DFT results

crystal	symmetry	theory	result
Zr3Mo3As2P	P-62m	PBE	minimum plasma frequency over all directions 1.81 eV; maximum plasma frequency over all directions 3.06 eV; RMS Fermi velocity v_F,rms 2.93 10⁵ m/s; bulk resistivity times mean free path, ρ_0λ 29.2 10⁻¹⁶ Ω m²; resistivity times electron mean free path along the axis where the product is smallest 17.2 10⁻¹⁶ Ω m²; highest ρλ among the transport axes 44.9 10⁻¹⁶ Ω m²
Ir4PtBe7	P4/mmm	PBE	minimum plasma frequency over all directions 2.99 eV; maximum plasma frequency over all directions 7.39 eV; RMS Fermi velocity v_F,rms 7.60 10⁵ m/s; bulk resistivity times mean free path, ρ_0λ 10.1 10⁻¹⁶ Ω m²; resistivity times electron mean free path along the axis where the product is smallest 7.3 10⁻¹⁶ Ω m²; highest ρλ among the transport axes 43.0 10⁻¹⁶ Ω m²
La4Ac2B2N7	C2/m	PBEsol	minimum plasma frequency over all directions 0.64 eV; maximum plasma frequency over all directions 2.13 eV; RMS Fermi velocity v_F,rms 3.73 10⁵ m/s; bulk resistivity times mean free path, ρ_0λ 90.8 10⁻¹⁶ Ω m²; resistivity times electron mean free path along the axis where the product is smallest 41.7 10⁻¹⁶ Ω m²; highest ρλ among the transport axes 396.7 10⁻¹⁶ Ω m²
YCu2Ge2	I4/mmm	r2SCAN+rVV10	minimum plasma frequency over all directions 4.41 eV; maximum plasma frequency over all directions 4.92 eV; RMS Fermi velocity v_F,rms 8.03 10⁵ m/s; bulk resistivity times mean free path, ρ_0λ 18.3 10⁻¹⁶ Ω m²; resistivity times electron mean free path along the axis where the product is smallest 17.9 10⁻¹⁶ Ω m²; highest ρλ among the transport axes 18.6 10⁻¹⁶ Ω m²
LaCdGa	P63mc	PBEsol	minimum plasma frequency over all directions 0.85 eV; maximum plasma frequency over all directions 1.56 eV; RMS Fermi velocity v_F,rms 3.88 10⁵ m/s; bulk resistivity times mean free path, ρ_0λ 119.4 10⁻¹⁶ Ω m²; resistivity times electron mean free path along the axis where the product is smallest 96.5 10⁻¹⁶ Ω m²; highest ρλ among the transport axes 226.9 10⁻¹⁶ Ω m²
Zr3Te	I-4	PBEsol	minimum plasma frequency over all directions 1.36 eV; maximum plasma frequency over all directions 1.39 eV; RMS Fermi velocity v_F,rms 1.43 10⁵ m/s; bulk resistivity times mean free path, ρ_0λ 40.2 10⁻¹⁶ Ω m²; resistivity times electron mean free path along the axis where the product is smallest 38.3 10⁻¹⁶ Ω m²; highest ρλ among the transport axes 41.2 10⁻¹⁶ Ω m²
NbPS	Immm	r²SCAN	minimum plasma frequency over all directions 1.70 eV; maximum plasma frequency over all directions 3.13 eV; RMS Fermi velocity v_F,rms 3.20 10⁵ m/s; bulk resistivity times mean free path, ρ_0λ 23.3 10⁻¹⁶ Ω m²; resistivity times electron mean free path along the axis where the product is smallest 18.2 10⁻¹⁶ Ω m²; highest ρλ among the transport axes 49.1 10⁻¹⁶ Ω m²
Cs6TlPb8	R-3	r²SCAN	minimum plasma frequency over all directions 0.21 eV; maximum plasma frequency over all directions 3.59 eV; RMS Fermi velocity v_F,rms 8.86 10⁵ m/s; bulk resistivity times mean free path, ρ_0λ 103.3 10⁻¹⁶ Ω m²; resistivity times electron mean free path along the axis where the product is smallest 34.8 10⁻¹⁶ Ω m²; spin polarization P of the electric current (P < 0 for minority spin) 0.0 %
LaAuCd	P-62m	r2SCAN+rVV10	minimum plasma frequency over all directions 3.41 eV; maximum plasma frequency over all directions 4.26 eV; RMS Fermi velocity v_F,rms 3.96 10⁵ m/s; bulk resistivity times mean free path, ρ_0λ 15.6 10⁻¹⁶ Ω m²; resistivity times electron mean free path along the axis where the product is smallest 11.8 10⁻¹⁶ Ω m²; highest ρλ among the transport axes 18.5 10⁻¹⁶ Ω m²
Ac2BiPo	P4/mmm	r²SCAN	minimum plasma frequency over all directions 3.68 eV; maximum plasma frequency over all directions 3.78 eV; RMS Fermi velocity v_F,rms 7.30 10⁵ m/s; bulk resistivity times mean free path, ρ_0λ 26.4 10⁻¹⁶ Ω m²; resistivity times electron mean free path along the axis where the product is smallest 26.2 10⁻¹⁶ Ω m²; highest ρλ among the transport axes 26.6 10⁻¹⁶ Ω m²
B2 ScIr	Pm-3m	r²SCAN	minimum plasma frequency over all directions 3.65 eV; maximum plasma frequency over all directions 3.65 eV; RMS Fermi velocity v_F,rms 6.91 10⁵ m/s; bulk resistivity times mean free path, ρ_0λ 29.0 10⁻¹⁶ Ω m²; resistivity times electron mean free path along the axis where the product is smallest 29.0 10⁻¹⁶ Ω m²; highest ρλ among the transport axes 29.0 10⁻¹⁶ Ω m²
Ca3NiGa3Ge2	P-62m	PBE	minimum plasma frequency over all directions 2.95 eV; maximum plasma frequency over all directions 3.47 eV; RMS Fermi velocity v_F,rms 5.22 10⁵ m/s; bulk resistivity times mean free path, ρ_0λ 25.4 10⁻¹⁶ Ω m²; resistivity times electron mean free path along the axis where the product is smallest 24.1 10⁻¹⁶ Ω m²; highest ρλ among the transport axes 28.4 10⁻¹⁶ Ω m²